Simulation summary

At the r²SCAN level, migration of the H interstitial in orthorhombic Rh1 Si1 (Pnma) (at the highest-energy saddle point for 3D diffusion, H coordinated by 1 Rh and 1 Si) shows a d_min(H-Rh) of 1.62 Å, a d_min(H-Si) of 1.90 Å, a separation of the hydrogen atom from the closest ideal H-neighboring rhodium lattice site of 1.60 Å and a H hop length of 1.74 Å. According to r²SCAN, H at the Σ11 (113)[1-10] symmetric tilt grain boundary in fcc Rh (interstitial, 8.35 solute atoms per nm²) has a minimum H–Rh separation of 1.90 Å, a H solute Bader net charge of -0.10 e and a solute-induced expansion normal to the boundary (relative to the clean boundary) of 0.12 Å.